Formula & System & Theory & Remark & Result \\
\hline
Si at the Σ5 (001) twist grain boundary in fcc Ir & one solute atom per 0.74 nm² & r²SCAN & not checked against measurements & surface segregation energy from a substitutional site in bulk Ir, solute left at its as-cleaved site (negative if bound) -1.34 eV \\
cubic BP & N atom occupying a P lattice site (NP), charge state 0, defect concentration 1×10²⁰ cm⁻³, T = 300 K, within the RTA & HSE06 (partly with r2SCAN force constants) + T-matrix and Boltzmann transport & the same calculation in r2SCAN missed its lab check & phonon frequency at 50% cumulative lattice thermal conductivity 4.9 THz; phonon mean free path (MFP) at which cumulative κ reaches 50% of the total 750 nm \\
the reaction Ta(CH3)3Cl2* + AlI3* → Ta(CH3)3Cl* + AlClI3* on Al-terminated Al3Ta(110) & - & RPBE//rev-vdW-DF2 & an adsorbed state has a lower form, perhaps behind a barrier; no saddle was found on the path; further bonds break past the saddle & top of the proposed energy profile, referenced to the individually adsorbed reactants 0.76 eV \\
fluorine substituting for oxygen in amorphous InGaZnO$_{4}$ & where the host O had one 1.92 Å bond to Ga and three bonds to Zn of 1.94, 1.99 and 2.06 Å & r²SCAN & a learned potential made the glass; not checked against measurements; one site in one model; in a larger cell the conduction band may take its electrons & (+1/-1) transition level below the conduction band -0.92 eV \\
amorphous In-Ga-O with In:Ga = 1:1 & Ga atom (bonded to 4 O; 3.05 Å from the defect) at an O vacancy (charge 0; the missing O was bonded to 1 In and 3 Ga; nearest metals In at 1.5 Å, Ga at 1.6 Å, Ga at 2.7 Å, Ga at 2.7 Å and Ga at 3.1 Å) & r²SCAN & such values missed their lab check; a learned potential made the glass; includes a lasting rearrangement of the glass; the sign means little, as η is near 1 & ⁷¹Ga quadrupolar coupling constant C_Q 14.3 MHz; quadrupole asymmetry parameter η 0.99 \\
an extra Rh atom in fluorosilicate glass (SiOF) with 7% F & charge +1, Fermi level at mid-gap, mean over cells' lowest sites & r2SCAN+rVV10 on r2SCAN geometries & not checked against measurements; the glass is a bond-switching model & solution energy referenced to bulk Rh 3.70 eV; solution energy relative to an isolated Rh atom -2.09 eV \\
an isolated pair of neutral Ca and Ag atoms & lowest electronic state found, spin-unrestricted & scalar-relativistic ωB97M-V & unlike r2SCAN's & net number of unpaired electrons at 0.6 Å 1 \\
C1 (CaF2-type) NiSi$_{2}$ with As substituted on Si sites at the Σ11 (113)[1$\bar{1}$0] symmetric tilt grain boundary & 1 solute atom per 0.72 nm² & r²SCAN & not checked against measurements & lowest segregation energy, referenced to a substitutional site in bulk NiSi$_{2}$ (negative values favour segregation) -0.58 eV \\
gas-phase dissociative ionization e⁻ + AlMe2(nPr) → AlMe2 + nPr⁺ (rearranged) + 2 e⁻ & - & r2SCAN-D4//ωB97X-D3(BJ) & not checked against measurements & E$_{th}$ (thermochemical, 0 K) 10.26 eV \\
anatase-type TiO$_{2}$ doped with 2 Ti-site Sb and 2 O-site N per 8 formula units & lowest arrangement found, stress-free, space group Pmm2, the ideal anatase cell's axes a ≤ b, single domain at 0 K and fixed strain & LDA & the same calculation in r2SCAN+rVV10 missed its lab check; functionals disagree on whether it's polar; the cell is polar, so this may be a frozen ferroelectric's response & large-signal ε$_{r}$ (E ∥ b, ±1 MV/cm) 60.0; field-induced polarization along b at 1 MV/cm 5.22 μC/cm²; energy storage density at 1 MV/cm along b 2.41 J/cm³ \\
gaseous bis(bis(trimethylsilyl)amido)tin (Sn(hmds)2) & Sn atom (bonded to 2 N), molecule in isolation & RPBE ΔSCF on r2SCAN+rVV10 geometries & - & core-level Sn 3d5/2 binding-energy shift (relative to Sn bonded to 4 C in gaseous SnMe4) 0.43 eV \\
fluorine substituting for oxygen in amorphous indium gallium zinc oxide (In:Ga:Zn = 10:1:1) & O site, first-shell In at 2.09, 2.15, 2.26 and 2.42 Å in the undefected cell & HISS & a learned potential made the glass; not checked against measurements; one site in one model & O vacancy filling energy relative to ½F$_{2}$ (q = 0 empty, q = +1 filled, E$_{F}$ at the CBM, negative if exothermic) -4.62 eV; O vacancy filling energy relative to ½F$_{2}$ (q = +2 empty, q = +1 filled, E$_{F}$ at the CBM, negative if exothermic) -5.19 eV \\